Simulation summary

| compound | symmetry | functional | result |
|---|---|---|---|
| MnPdCuGe | I-4m2 | r2SCAN meta-GGA | volume 14.1 Å³/atom |
| U3IrPt2Sn3 | P-6 | DFT (PBE) | largest atomic moment 2.21 μB; magnetisation 0.46 T; size of the spin polarisation at Fermi level 84 %; lead of parallel spins over the best other order 33 meV per magnetic atom |